1. cubic perovskite SrTaO3: r2SCAN interband ε2 at 3 eV 0.37, interband ε2 at 5 eV 0.44
2. MnFeAl (I4mm): r2SCAN interband ε2 at 3 eV 11, interband ε2 at 5 eV 6.8
3. IrPd2Al8 (C2/m): r2SCAN interband ε2 at 3 eV 17, interband ε2 at 5 eV 7.7
4. Sr4Ag2In (R-3m): r2SCAN interband ε2 at 0.5 eV 40, interband ε2 at 0.75 eV 40, interband ε2 at 1 eV 46, interband ε2 at 1.25 eV 28, interband ε2 at 1.5 eV 16, interband ε2 at 2 eV 6.0
5. TiV2Au (P4_2/mmc): r2SCAN interband ε2 at 0.5 eV 90, interband ε2 at 0.75 eV 64, interband ε2 at 1 eV 48, interband ε2 at 1.25 eV 40, interband ε2 at 1.5 eV 33, interband ε2 at 2 eV 27
6. YMg4Au2 (P4_2/mnm): r2SCAN interband ε2 at 3 eV 8.2, interband ε2 at 5 eV 4.2
7. La2Sn5 (Cmmm): r2SCAN interband ε2 at 3 eV 13, interband ε2 at 5 eV 7.1
8. PdTi6S12 (C2/m): r2SCAN interband ε2 at 0.5 eV 20, interband ε2 at 0.75 eV 18, interband ε2 at 1 eV 14, interband ε2 at 1.25 eV 11, interband ε2 at 1.5 eV 11, interband ε2 at 2 eV 13
9. ScZrAuIn (P4mm): r2SCAN interband ε2 at 3 eV 13, interband ε2 at 5 eV 11
10. ZrRuZn2 (Pmmn): r2SCAN interband ε2 at 3 eV 21, interband ε2 at 5 eV 9.1
11. CaAuBi2 (P4/nmm): r2SCAN+rVV10 interband ε2 at 0.5 eV 127, interband ε2 at 0.75 eV 66, interband ε2 at 1 eV 45, interband ε2 at 1.25 eV 26, interband ε2 at 1.5 eV 15, interband ε2 at 2 eV 16
12. Sc4Ru3Rh (I4/mmm): r2SCAN interband ε2 at 3 eV 11, interband ε2 at 5 eV 13
13. YScZn6 (P4/mmm): r2SCAN interband ε2 at 0.5 eV 8.6, interband ε2 at 0.75 eV 7.2, interband ε2 at 1 eV 8.5, interband ε2 at 1.25 eV 12, interband ε2 at 1.5 eV 18, interband ε2 at 2 eV 21
14. YbVO3 (P-1): r2SCAN+U interband ε2 at 0.5 eV 7.3, interband ε2 at 0.75 eV 6.7, interband ε2 at 1 eV 4.5, interband ε2 at 1.25 eV 4.1, interband ε2 at 1.5 eV 3.4, interband ε2 at 2 eV 1.2
15. Pt2SnSb (Pmma): r2SCAN interband ε2 at 3 eV 9.2, interband ε2 at 5 eV 8.9
16. YRh2Ga5 (Immm): r2SCAN interband ε2 at 3 eV 13, interband ε2 at 5 eV 9.6
17. Zr6ZnGa (P4/mmm): r2SCAN interband ε2 at 3 eV 15, interband ε2 at 5 eV 5.9
18. LaYbZn2 (Fm-3m): r2SCAN interband ε2 at 0.5 eV 82, interband ε2 at 0.75 eV 40, interband ε2 at 1 eV 38, interband ε2 at 1.25 eV 24, interband ε2 at 1.5 eV 19, interband ε2 at 2 eV 19
19. Mg2Au2Sb (P4/mbm): r2SCAN interband ε2 at 0.5 eV 86, interband ε2 at 0.75 eV 67, interband ε2 at 1 eV 35, interband ε2 at 1.25 eV 24, interband ε2 at 1.5 eV 17, interband ε2 at 2 eV 28
20. Ca3Zn3Al8 (Immm): r2SCAN interband ε2 at 0.5 eV 55, interband ε2 at 0.75 eV 59, interband ε2 at 1 eV 46, interband ε2 at 1.25 eV 34, interband ε2 at 1.5 eV 29, interband ε2 at 2 eV 31
21. TlHfH2Cl8 (C2/m): r2SCAN+rVV10 interband ε2 at 3 eV 0.97, interband ε2 at 5 eV 1.7
22. Sc4Ir2PdZn (R-3m): r2SCAN interband ε2 at 0.5 eV 75, interband ε2 at 0.75 eV 50, interband ε2 at 1 eV 38, interband ε2 at 1.25 eV 17, interband ε2 at 1.5 eV 11, interband ε2 at 2 eV 9.9
23. Sc2Pt9Au (P4/mmm): r2SCAN interband ε2 at 3 eV 15, interband ε2 at 5 eV 8.4
24. TiVRu2 (P4/mmm): r2SCAN interband ε2 at 3 eV 28, interband ε2 at 5 eV 15